We ran r²SCAN+rVV10 on the reaction Si-CH3 + H2O → Si-OH + CH4 of one molecule with one Si-CH3 bond in amorphous porous organosilicate (SiCOH) with a 2:3 molar ratio of methyl groups to silicon (Si$_{27}$C$_{18}$O$_{45}$H$_{54}$ structural model) (attack on Si bonded to 3 O and 1 C, cleaving one typical 1.84 Å bond to C that carries 3 H and 1 Si, at 110°, 111° and 111° to that bond) (remark: this method missed its lab check on reaction energies; the glass is a bond-switching model) and found that its reaction energy (from the free gas and the empty glass, with the by-product removed to the gas, negative if favourable) is -1.14 eV.
When an Al$_\text{Zn}$-V$_\text{Zn}$ pair in zinc(II) oxide (ZnO) (charge +1, spin 1, about Cs symmetry, nucleus: O with 3 Zn at 1.89 to 1.91 Å, 3.47 Å from the atom with the most spin) is calculated with r²SCAN on HSE06 geometries (remark: in a test radical the isotropic part was over 25% off the all-electron value), the isotropic ¹⁷O hyperfine coupling a is -10.4 MHz and the axial ¹⁷O hyperfine coupling b (A∥ = a + 2b) is -10.1 MHz.
When one added water molecule (whole or as two hydroxyls) in amorphous In-Zn oxide (In:Zn = 1:5) (at a site beside a void where it rests at charge 0 as two hydroxyls, with O bonded to Zn at 2.05 Å, Zn at 2.06 Å, Zn at 2.21 Å, and O bonded to Zn at 1.95 Å, Zn at 2.01 Å, Zn at 2.05 Å, Fermi level at the conduction band minimum, against water vapour) is calculated with HISS (remark: a learned potential made the glass; not checked against measurements, and a related check on crystals missed; without dispersion; one site in one model; includes a lasting rearrangement of the glass), the formation energy (charge 0) is -0.20 eV.
When the point defect Hg$_\text{Si}$ in quartz (silicon dioxide) (#154) (spin-polarized, total moment 1 μB at charge state +1 and 0 μB at charge state 0) is calculated with r2SCAN (remark: it has rearranged away from the named sites; the same atoms are lower as another defect; this method missed its lab check), the transition level above valence band (+1/0) is 0.20 eV and the transition level below conduction band (+1/0) is 6.40 eV.
We ran transition-state theory on HSE06-D3(BJ)//r²SCAN+rVV10 with a CCSD(T) cluster correction on the etch step (*Si)SiF3 + HCl(g) → *SiH + SiClF3(g) (HCl breaking the last Si-Si back bond) on H/Si(111) at a coverage of one H on every top-layer Si atom (simulation cell of 1.15 nm²) (remark: r2SCAN+rVV10 missed its lab check on barriers) and found that its log10 of the rate of crossing the barrier in s⁻¹ (from the gas at 1 Torr, per free site, 25 °C) is -28.1, its log10 of the rate of crossing the barrier in s⁻¹ (from the gas at 1 Torr, per free site, 250 °C) is -15.0, its log10 of the rate of crossing the barrier in s⁻¹ (from the gas at 1 Torr, per free site, 600 °C) is -7.9, its log10 of the rate constant of crossing the barrier in s⁻¹ (from the adsorbed state, 25 °C) is -21.8 and its log10 of the rate constant of crossing the barrier in s⁻¹ (from the adsorbed state, 250 °C) is -7.7.
We ran r²SCAN + Boltzmann transport with a constant mean free path on tetragonal HfNi$_{2}$Si$_{2}$ (#139) (after r2SCAN structural relaxation) (remark: not checked against measurements) and found that its transverse orbital magnetoresistance Δρ/ρ (averaged over three axes, with field times mean free path at 100 T nm) is 0.76 %, its transverse orbital magnetoresistance Δρ/ρ (averaged over three axes, with field times mean free path at 1000 T nm) is 25 %, its longitudinal orbital magnetoresistance Δρ/ρ (averaged over three axes, with field times mean free path at 100 T nm) is 0.37 % and its longitudinal orbital magnetoresistance Δρ/ρ (averaged over three axes, with field times mean free path at 1000 T nm) is 16 %.
We ran RPBE + dilute-defect thermodynamics on HfAl (Cmcm) (0.2 at.% excess Hf) (remark: the same calculation in r2SCAN missed its lab check on diffusion in compounds) and found that its effective activation energy at 300 °C of diffusion by the Al vacancy, formation plus migration (along a) is 3.00 eV, its effective activation energy at 300 °C of diffusion by the Hf vacancy, formation plus migration (along a) is 4.92 eV, its effective activation energy at 300 °C of diffusion by the Hf antisite-vacancy pair, formation plus migration (along a) is 2.46 eV, its effective activation energy at 300 °C of diffusion by the Al interstitial, formation plus migration (along a) is 3.89 eV and its effective activation energy at 300 °C of diffusion by the Hf interstitial, formation plus migration (along a) is 4.59 eV.
When the reaction MoOF4 → MoOF3* + F* at a full inhibitor layer of acetylacetone (enol) (bound by Hacac → C5H7O2* + ½ H2; 3.3 per nm²) on Mo(110) (clean surface) (10 Pa gas pressure, 1.54 nm² cell) is calculated with transition-state theory on optB88-vdW//r²SCAN+rVV10 (remark: not checked against measurements; each molecule is taken to wait as the bound ion; from a constrained structure, not a true saddle; other bonds change too; the adsorbed precursor is ionized, so this holds only at about one per cell; the product can fall back, so it assumes a further step that takes 1 s; the top may be a constrained point on the way into the layer; with estimated vibrations), the log10 of the net rate per site in s⁻¹, ignoring competing reactions (250 °C) is -7.4, the log10 of the net rate per site in s⁻¹, ignoring competing reactions (400 °C) is -8.6 and the log10 of the net rate per site in s⁻¹, ignoring competing reactions (550 °C) is -9.4.
When atomic oxygen on an unsupported WSe$_{2}$ monolayer (adsorbate surface density 0.66 × 10¹⁸ m⁻²) is calculated with r²SCAN+rVV10, the deformation energy of the surface is 0.83 eV, the interaction energy of the deformed adsorbate and surface is -3.99 eV, the nonlocal dispersion term of the adsorption energy is -0.15 eV, the zero-point energy change on adsorption is 0.11 eV and the highest harmonic wavenumber of the adsorbate is 721 cm-1.
When the reaction Al(Me-amd)(CH3)* → Al(CH3)* + Me-amd* on Ni(111) (Me-amd: N,N'-dimethylacetamidinate) is calculated with rev-vdW-DF2, the Al-N distance in the transition state (breaking bond) is 2.65 Å, the magnitude of the transition state's imaginary frequency (rigid slab) is 105 cm-1, the net Bader charge on the adsorbate in the transition state is 0.65 e and the zero-point correction to the forward barrier is 0.00 eV.
We ran r²SCAN ΔSCF on a Ge$_\text{Ga}$-N$_\text{O}$ pair in monoclinic gallia (charge 0, on the Ga site with 4 O at 1.84 to 1.87 Å and the O site with 4 Ga at 1.87 to 2.07 Å, atom: N with 1 Ge at 1.79 Å and 3 Ga at 1.98 to 2.03 Å, part of the defect) (remark: such values missed their lab check) and found that its core-level N 1s binding-energy shift (relative to N on O's site at charge -1) is 0.96 eV, its initial-state part of the N 1s shift (relative to N on O's site at charge -1) is 0.93 eV and its final-state (screening) part of the N 1s shift (relative to N on O's site at charge -1) is 0.03 eV.
We ran HSE06-D3(BJ)//r²SCAN+rVV10 on the reaction Fe(acac)2* → Fe vacancy + Fe(acac)2(g) at a top Fe atom (originally bonded to 5 Cl) on FeCl$_{2}$(10-14) surface (surface area of 1.50 nm² per cell) (remark: not checked against measurements; includes a rearrangement of the surface; the vacancy's form may be peculiar to r2SCAN+rVV10) and found that its desorption energy of the etch product is 2.94 eV.
We ran PBE0-D3(BJ) on the gas-phase reaction [InH2F]2 → 2 InH2F (remark: not checked against measurements) and found that its dissociation enthalpy at 298 K is 182.9 kJ/mol and its reaction entropy at 298 K and 1 bar is 170 J/(mol K).
When an O atom (bonded to 2 Ga and 1 Zn; 3.66 Å from the defect) at an O vacancy (charge +2; the missing O was bonded to 1 Ga and 2 Zn; nearest metals Zn at 2.4 Å, Zn at 2.6 Å, Ga at 2.8 Å, Ga at 3.4 Å and Ga at 3.4 Å) in amorphous InGaZnO_x (In/Ga/Zn molar ratio 1/3/2) is calculated with r2SCAN (remark: not checked against measurements; a learned potential made the glass; without the cell's charged background, about 0.2 eV higher per unit of positive charge; with the core hole its sign may differ), the initial-state O 1s binding-energy shift (relative to its element's mean in the defect-free film) is 0.54 eV and the initial-state O 1s binding-energy shift (relative to the same atom without the defect) is -0.09 eV.
We ran RPBE on GaAs (F-43m) (under a constant hydrostatic tension of 2 GPa, in tension along [111], other stresses relaxed, stress and strain counted from the hydrostatic state) (remark: not checked against measurements) and found that its ideal tensile strength (first peak of the true stress) is 7.30 GPa and its engineering tensile strain at the peak stress is 12.5 %.
We ran r²SCAN-D4//ωB97X-D3(BJ) on the gas-phase DEA reaction HfCl$_{3}$(OH) + e⁻ → HfCl$_{2}$(OH)⁻ + Cl (remark: not checked against measurements) and found that its thermochemical threshold energy at 0 K is 4.40 eV.
When the reaction ZrH$_{2}$Cl$_{2}$(g) + e⁻ → ZrHCl$_{2}$⁺(g) + H(g) + 2e⁻ is calculated with ωB97M-V//ωB97X-D3(BJ) (remark: not checked against measurements), the thermochemical threshold energy at 0 K is 10.65 eV.
We ran r²SCAN with HSE06 band edges on Cr on Zr's site in ZrO2 (Pca21) (remark: such peaks were too low in GaN; this method missed its lab check on levels) and found that its emission peak if radiative (electron capture at charge 0) is 2.24 eV.
We ran r2SCAN on O_i point defect near the interface of a-Al$_{2}$O$_{3}$ on a-InGaZnO$_{4}$ (distance to interface 1 = 0.5 Å, in a-InGaZnO$_{4}$, CN(O) = 1 at q = +2, CN(Ga) = 2 and CN(Zn) = 1 at q = -2) (remark: one site in one model; includes a wider rearrangement of the stack; the defect moves or rebonds away from this site; the same calculation in HSE06 missed its lab check) and found that its effective correlation energy U (charge 0) is 0.16 eV.
We ran RPBE ΔSCF on r²SCAN+rVV10 geometries on a C atom (in C9H9O3Ru; bonded to 2 H, C and Ru; C-C 1.42 Å, C-Ru 2.25 Å) of the adsorbed product of the step Ru(dmbd)(CO)3 → C9H9O3Ru* + H* (Ru(dmbd)(CO)3 dissociates at a C-H bond of one of the diene's methyls; dmbd = 2,3-dimethylbutadiene) on Ru(0001), with a quarter layer of O in hcp hollows (2×2) (coverage 0.99 per nm²) (remark: its lab check passed, but had no case like this; the product may have lower forms) and found that its core-level C 1s binding energy (from the Fermi level, calibrated to one measured line) is 284.37 eV.
We ran r²SCAN+rVV10 on the reaction SiH4(g) → SiH3* + H* (dissociative adsorption) at the two atoms of one dimer (bare Si and bare Si) on clean Si$_{0.5}$Ge$_{0.5}$(001)-(2×1) with a$_{in}$-plane = a_Si (ε = −2.0%) (A = 2.36 nm² per surface cell) (remark: not checked against measurements; one random arrangement of the alloy) and found that its adsorption energy before reaction (negative if bound) is -0.51 eV and its reaction energy (from the separated reactants to the product) is -2.18 eV.
When the gas-phase DEA reaction VS$_{2}$ + e⁻ → VS⁻ + S is calculated with B2GP-PLYP-D3(BJ)//ωB97X-D3(BJ) (remark: not checked against measurements; spin-contaminated; a ground state's spin is unsure), the thermochemical threshold energy at 0 K is 3.00 eV.
When a lone Mo adatom on an octahedrally coordinated (1T) HfS$_{2}$ monolayer is calculated with transition-state theory on HSE06//r²SCAN+rVV10 with r²SCAN+rVV10's prefactor (remark: the same calculation in r2SCAN+rVV10 missed its lab check on barriers; assumes that the spin changes freely along the path), the rate per path of hopping in the easiest direction (25 °C) is 5.6e-12 s⁻¹, the rate per path of hopping in the easiest direction (100 °C) is 3.9e-07 s⁻¹, the rate per path of hopping in the easiest direction (250 °C) is 0.13 s⁻¹ and the rate per path of hopping in the easiest direction (400 °C) is 140 s⁻¹.
When the reactant complex for gas-phase oxidative addition of NH$_{3}$ to MoI$_{4}$ to give MoH(NH$_{2}$)I$_{4}$ (triplet multiplicity) is calculated with ωB97X-D3(BJ), the N-H distance (bond that the reaction breaks) is 1.02 Å, the N-H Mayer bond order (bond that the reaction breaks) is 0.96, the Mo-N distance (bond that the reaction forms) is 2.28 Å, the Mo-N Mayer bond order (bond that the reaction forms) is 0.43, the Mo-H distance (bond that the reaction forms) is 2.80 Å and the Mo-H Mayer bond order (bond that the reaction forms) is 0.00.